| Crystal | Space group | Case | expt. | Functional | Remark | Result |
|---|---|---|---|---|---|---|
| copper | - | (110) thin film, thickness ≈ 11 Å, Ag substituted for the outermost Cu | - | PBE+D3(BJ) | - | DOS near EF (about ±0.2 eV) 0.291 states/eV per atom |
| monoclinic GST | Cm | neutral germanium self-interstitial, 36 atoms per supercell | - | r2SCAN+rVV10 | - | calculated HOMO-LUMO gap 0.000 eV |
| Ga3P2As | Imm2 | - | - | MACE-MPA-0+D3(BJ) (machine-learned potential) | - | E_form -0.39 eV/atom |
| YCl3 | C2/m | sheet, 1 layer | - | rSCAN | - | EA 3.28 eV |
| rhombohedral CuZn | R-3m | - | - | DFT (PBEsol) | - | lattice parameter a 2.614 Å; c-axis lattice parameter 12.47 Å |
| tetragonal Ta2V | I4/mmm | neutral tantalum vacancy, 27 atoms per supercell | - | DFT (PBEsol) | - | mean radial displacement of the defect's first coordination shell (positive outward) 0.004 Å; maximum host-atom displacement Δr_max 0.148 Å |
| monoclinic lithium niobate | C2/m | - | LiNbO3 (R3c): formation enthalpy -1338 kJ/mol | LAK | doubtful: it includes the strain energy of another functional's geometry | E_form -2.69 eV/atom |
| tetragonal Zn2C | P4_2/mnm | - | - | optB86b-vdW | - | calculated bandgap energy 0.00 eV |
| hcp rhodium(0001) surface | P6_3/mmc | 10.8-Å-thick slab | Rh (fcc, Fm-3m): work function 4.98 eV (298 K) | r2SCAN meta-GGA | - | work function Φ 5.21 eV |
| hexagonal ZrScHg6 | P-6m2 | - | - | vdW-DF | - | DOS near EF (about ±0.4 eV) 0.541 states/eV per atom |
| BaSrNiWO6 | F-43m | Cs substituting for Ba, 1 in 4 | - | DFT (PBEsol) | doubtful | energy of substitution 4.79 eV |
| MgCd2S3 | Imm2 | (010) surface, 12.2 Å film | - | HSE06@PBE | - | calculated bandgap energy 2.94 eV |
| cubic CsKSnCl6(110) surface | F-43m | 14.9-Å-thick slab | - | DFT (PBE) | - | EA 4.66 eV |
| 2H-SnS2 | P-3m1 | P substituting for S, under -1.6% of biaxial strain in the (0001) plane, 25% P | - | DFT (PBEsol) | - | calculated HOMO-LUMO gap 0.000 eV |
| trigonal MgZn3O4 | P3m1 | lithium at the zinc position (site 2 of 3), doped at 1 in 12, biaxially strained by -2% in the (0001) plane | - | DFT (PBE) | doubtful: it includes the strain energy of another functional's geometry | energy of substitution 0.57 eV |
| Mo3Se5S | - | atomically thin sheet | - | DFT (PBEsol) | doubtful | valence band maximum below the vacuum level 5.61 eV |